Simulation summary

When AgMn3F7 (Imma) is calculated with PBE+U, the V/N is 14.3 Å^3/atom. When the Ta-W-Pt compound Ta3W2Pt5 (P4/mmm, No. 123) is calculated with DFT-PBEsol, the DOS near EF (about ±0.2 eV) is 0.693 states/eV per atom. We ran DFT-PBEsol on lead hafnium titanium oxide (Pb2HfTiO6) (R3m, No. 160) and found that its Debye temperature derived from elastic moduli is 308.8 K. We ran DFT-PBE on Ga2AlBAs4 (Pm, No. 6) (+1.5% uniaxial strain along [100]) and found that its orientationally averaged effective hole mass (harmonic average) is 0.114 m_0, its energy relative to the unstrained structure is 1.442 meV/atom and its uniaxial stress (tension positive) is 1.513 GPa. We ran AM05 on AlB2-type scandium diboride and found that its DOS near EF (about ±0.2 eV) is 0.314 states/eV per atom and its mean Fermi velocity ⟨vF⟩ is 6.029 10⁵ m/s. We ran PBE+U on Na4Li2MnO4 (P42/nmc) and found that its cell length a is 7.261 Å and its length of lattice vector c is 5.296 Å. We ran DFT-PBE on antifluorite lithium telluride (+0.75% uniaxial strain along [001]) and found that its calculated direct band gap is 3.130 eV. We ran rVV10 on W3ReSe8 (P-6m2) (at 4.5 GPa) and found that its V/N is 19.8 Å^3/atom. We ran r²SCAN+D3(BJ) on anti-CdCl2-type caesium oxide (-1.2% biaxial strain in the (0001) plane) and found that its lowest q = 0 optical phonon frequency ν_opt (minus sign if imaginary) is 52.68 cm-1, its ε∞ (isotropic average) is 4.122 and its direction-averaged n(0) is 2.030. We ran DFT (LDA) on the Ru-Cu-Al compound RuCuAl4 (Cmmm, No. 65) (-1% biaxial strain in the (100) plane) and found that its longest Cu–X distance (X = first-shell neighbor) is 3.133 Å and its perpendicular strain ε⊥ along the (100) normal is 0.935 %. When lithium zinc cadmium phosphide (Li2ZnCdP2) (P-4m2, No. 115) (+2% uniaxial strain along [100]) is calculated with CHGNet 0.3.0 (machine-learned potential), the energy relative to the unstrained structure is 0.827 meV/atom and the uniaxial stress (tension positive) is 0.789 GPa. We ran DFT (r2SCAN) on Ca2In2O5 (C2/c) and found that its CBM effective mass is 0.26 m_0. We ran CHGNet 0.3.0 (machine-learned potential) on hafnium niobium vanadium oxide (HfNbV2O8) (P2/m, No. 10) (+4.5% biaxial strain in the (001) plane) and found that its energy relative to the unstrained structure is 28.32 meV/atom and its mean biaxial stress (tension positive) is 9.082 GPa. We ran PBE+D3(BJ) on PbSiP2 (P3m1, No. 156) (at 2 GPa) and found that its cell length a is 3.678 Å, its length of lattice vector c is 8.213 Å, its D_calc is 5.130 g/cm³, its average nearest-neighbor distance ⟨dNN⟩ is 2.333 Å, its shortest P–neighbor distance in the first coordination shell is 2.197 Å and its longest P–X distance (X = first-shell neighbor) is 2.323 Å. We ran PET-OMat-S (machine-learned potential) on lithium silver chloride (Li4AgCl5) (Immm, No. 71) and found that its formation energy is -1.67 eV atom⁻¹. We ran DFT-PBE on chromium(II) bromide (CrBr2) (P-3m1, No. 164) (at 3 GPa) and found that its DOS near EF (about ±0.2 eV) is 1.116 states/eV per atom, its mean Fermi velocity ⟨vF⟩ is 1.718 10⁵ m/s, its spin polarisation in the vicinity of the Fermi level is 100 % and its maximum atom-resolved spin moment is 3.744 Bohr magnetons.